According to HSE06, Ga on In's site next to Mo on In's site in bixbyite In2O3 in Ia-3 (charge +2, spin 1/2, on the In site with 6 O at a mean 2.19 Å and the In site with 6 O at a mean 2.19 Å, about C1 symmetry, nucleus: Ga with 5 O at 1.89 to 2.10 Å, part of the defect, 3.51 Å from the atom with the most spin) (remark: the isotropic part lacks core polarization) has a gallium-69 contact hyperfine constant of 12.8 MHz and an anisotropic part (A∥ − a_iso)/2 of the ⁶⁹Ga hyperfine interaction of 0.55 MHz.
According to HSE06, an O vacancy with added H near the interface of amorphous ZrO2 on amorphous SiO2 (0.3 Å into the amorphous ZrO2 from interface 1) (remark: one site in one model; includes a wider rearrangement of the stack; its depth differs with its charge; this method missed its lab check) has a thermodynamic transition level ε(+1/-1) relative to the valence band maximum of amorphous ZrO2 of 4.00 eV.
At the B3LYP-D4/C-PCM level, the third intermediate in the aqueous cleavage of the Si-Si bond of SiF3-Si(SiH3)2GeH3 (a cluster model of SiGe) by HF2⁻ (3 further explicit waters, etchant at 1 mol/L, associative path; at this point: with the bond broken and a new group on the center) shows a Si(central)–Si(leaving) bond length of 4.646 Å.
At the HSE06 level, germanium-site copper (Cu_Ge) in rutile GeO2 (charge -2, spin 1/2, about C2h symmetry, nucleus: Ge with 6 O at 1.83 to 1.96 Å, 3.38 Å from the atom with the most spin, mean of 2 alike) (remark: the sign means little, as η is near 1) shows a ⁷³Ge NQCC (eQV_zz/h) of -9.93 MHz and an asymmetry parameter η of 0.95.
According to PBEsol ΔSCF on r²SCAN geometries, an O atom (bonded to 4 Hf at 2.04 to 2.56 Å; 3.2 Å from the defect's centre; 4.5 Å into the amorphous HfO2 from the electrode's outer plane) at F on O's site (1.8 Å into the amorphous HfO2 from the electrode's outer plane) in a stack of amorphous HfO2 between Ti3AlC(001) electrodes (remark: atoms' shifts narrowly missed their lab check; one small model of the interface; the stack's own moments are left out; the oxide's binding energies are probably too high) has an O 1s XPS peak position in binding energy (EF = 0, calibrated to one measured peak) of 531.26 eV.
According to rev-vdW-DF2, the reaction CF2C(O)CHC(CF3)O* → CF3C(O)CHC(CF)O* + F* on Al/Cu-terminated η2-CuAl(001) (axes b < c < a) (remark: this method missed its lab check; no saddle, as the path falls straight to the products) has a ΔE_max of the proposed path vs. adsorbed reactant of 0.08 eV.
At the r²SCAN+rVV10 level, an N atom (in C8H24N4Ta; bonded to 2 C and Ta, and to Ti of the surface; one of 3 alike) of the adsorbed product of the step Ta(NMe2)5 → Ta(NMe2)4* + NMe2* on clean anatase TiO2(101) (adsorption density 0.86 nm⁻²) (remark: the product may have lower forms) shows a min. N-C bond distance of 1.46 Å, a longest N–C bond of 1.47 Å, a bonded N–Ta distance of 2.32 Å, a N(adsorbate)-Ti(surface) bond distance of 2.14 Å and a perpendicular height above the outermost heavy atom of the adsorbate-free substrate of 1.4 Å.
According to r²SCAN+rVV10, the band of the antisymmetric C-H stretch of CH3 bonded to C (4 modes per cell) at the reacting site after the step O-SiMe3* + SiH2(NEt2)2 → O-SiH2(NEt2)* + SiMe3(NEt2) (earlier: SiMe3(NMe2) binds at O-H and loses NMe2 as HNMe2) on α-cristobalite SiO2(101) surface with 4.9 single silanol groups per nm² (slab model with a cell area of 1.6 nm²) (remark: such values missed their lab check in r2SCAN+rVV10; the product may have lower forms) has an intensity-weighted average harmonic wavenumber of 3098 cm^-1, an anharmonic vibrational frequency in the Morse approximation of 2970 cm^-1 and a harmonic frequency with H replaced by D of 2294 cm^-1.
At the HSE06 on r²SCAN+rVV10 geometries level, (Ca, Zr) co-doped layered hexagonal AlN with 16.7% Ca and 16.7% Zr on the cation sites, layers held flat (epitaxially strained to the (0001) plane of the wurtzite phase at -2% biaxial strain, single Al32Ca8Zr8N48 SQS) (remark: this method missed its lab check) shows a calculated Eg (counting any defect levels) of 2.43 eV.
According to r²SCAN on r²SCAN+rVV10 geometries, a surface Hf atom (bonded to 6 O, and to F of the adsorbate; 1.9 Å below the adsorbate-free surface's top heavy atom; one of 2 alike) beside reacted NF3 (split into FNO (with O from the slab, with no bond to the surface) and 2 × F (on Hf)) on hydroxylated monoclinic HfO2(-111), with 2.3 terminal OH, 2.3 bridging OH and 2.3 H2O per nm² (coverage 0.76 per nm²) (remark: other products may be lower) has a Hf Bader charge (ground state) of 2.68 e, a net Bader charge of the core-ionized hafnium atom, core-hole charge included of 2.86 e and a range of initial-state Hf 4f7/2 core-level shifts among like atoms (max − min) of 0.29 eV.
At the r²SCAN+rVV10 level, α-In2Se3-type GaInSe2Te monolayer, atomic planes Se/Ga/Te/In/Se from bottom to top (the polar form is the one with its fourfold metal below, lowest form kept from a search in a 1×1 cell, on the polar form's lattice, space group P3m1) (remark: not checked against measurements; rough, as the gap is nearly or fully closed; the gap closes away from the polar form, so it's sensitive to the k-mesh; only roughly relaxed, and may have returned to the polar or another known form) shows a total-energy difference E − E(polar) of -3.00 meV per 5-atom cell.
At the transition-state theory on r²SCAN+rVV10 level, the reaction Zr-O + NH3 → Zr-NH2 + H-O of one molecule with one Zr-O bond in a-Zr2Al2O7 (for a single typical 2.02 Å bond, target Zr 7-fold coordinated by O, leaving O attached to 1 Al and 2 Zr at 106° and 121° to the bond) (remark: not checked against measurements; a learned potential made the glass; other bonds change too; may be several orders of magnitude too high; the search is unsure in glasses with a metal; the attacked bond doesn't fully break; includes a lasting rearrangement of the glass; no tunnelling or back reaction) shows a log10 per-bond rate (s⁻¹, equilibrated with 1 bar of gas, 25 °C) of -50.6.